Simulation summary

Formula  Space group  Case  Theory  Remark  Result
BaCu$_2$Al  -  (10-10)-oriented slab, about 7 Å thick (on the ordered crystal's own axes), with Ag for the outermost Cu  DFT-LDA  doubtful  near-Fermi-level density of states (DOS, window half-width ≈ 0.2 eV) 0.552 states/eV per atom
Ta$_4$GeSi  P4/mcc  (101) facet, 7.9 Å film  r2SCAN meta-GGA  -  near-Fermi-level density of states (DOS, window half-width ≈ 0.2 eV) 0.729 states/eV per atom
VNi$_2$Ge  -  (010)-oriented slab, about 8 Å thick (on the ordered crystal's own axes)  rev-vdW-DF2  -  near-Fermi-level density of states (DOS, window half-width ≈ 0.2 eV) 0.799 states/eV per atom
Zr$_4$TaS$_{10}$  C2/m  isolated sheet, 1 layer  SCAN+rVV10  -  near-Fermi-level density of states (DOS, window half-width ≈ 0.2 eV) 0.289 states/eV per atom
Sr$_4$Ca$_3$  -  (110)-oriented slab, about 10 Å thick ({110} on the underlying cubic axes), with Y for the outermost Ca  DFT (PBEsol)  -  near-Fermi-level density of states (DOS, window half-width ≈ 0.2 eV) 1.817 states/eV per atom
YGe  Pnma  (100) facet, 11.8 Å film  HSE06 hybrid DFT  -  near-Fermi-level density of states (DOS, window half-width ≈ 0.2 eV) 0.535 states/eV per atom
Pt$_3$CuAl$_6$  P3m1  (11-20) facet, 8.4 Å film  HSE06 hybrid DFT  doubtful  near-Fermi-level density of states (DOS, window half-width ≈ 0.2 eV) 0.284 states/eV per atom
Sc$_2$PtPdGa$_4$  Amm2  (010) facet, 8.4 Å film  DFT (PBEsol)  -  near-Fermi-level density of states (DOS, window half-width ≈ 0.2 eV) 0.532 states/eV per atom
ScCuIn  P-62m  -  r²SCAN+SOC  -  near-Fermi-level density of states (DOS, window half-width ≈ 0.2 eV) 0.358 states/eV per atom
Ba$_3$Au  R-3m  -  r2SCAN meta-GGA  -  near-Fermi-level density of states (DOS, window half-width ≈ 0.2 eV) 1.021 states/eV per atom; average electron speed at the Fermi level 2.761 10⁵ m/s
dinickel silicide  P4/nmm  (100) facet, 15.3 Å film  HSE06 hybrid DFT  -  near-Fermi-level density of states (DOS, window half-width ≈ 0.2 eV) 0.173 states/eV per atom
W$_5$As$_4$  I4/m  (110) facet, 13.6 Å film  rev-vdW-DF2  -  near-Fermi-level density of states (DOS, window half-width ≈ 0.2 eV) 0.589 states/eV per atom